HSE06 on r²SCAN geometries gives a Zn atom (bonded to 4 O; 3.73 Å from the defect) at interstitial H (charge -1; as a hydroxyl; nearest metals Zn at 2.5 Å, In at 2.7 Å, Ga at 2.7 Å, Ga at 2.9 Å and Ga at 3.0 Å) in amorphous In-Ga-Zn oxide (In:Ga:Zn = 2:1:2) (remark: such values missed their lab check; a learned potential made the glass; it may ionize in a larger cell; metals trap two of the electrons, and in HSE06 such forms are almost never as stable as charge +1; includes a lasting rearrangement of the glass; the sign means little, as η is near 1) a quadrupole coupling C_Q of ⁶⁷Zn of -19.2 MHz.